Computed values

formula & symmetry & case & method & result \\
\hline
Ni2AgAl3 & Cmmm & - & HSE06 & volume 13.2 Å³/atom \\
ScAgZnAl & F-43m & on the lattice of ScCuZnAl & SCAN & calculated band gap 0.00 eV \\
PtSn3S4Se4 & P3m1 & - & DD-r2SCANH & calculated band gap 1.84 eV \\
Nb2MoPd & P4/mmm & - & PBEsol & bulk modulus 213 GPa \\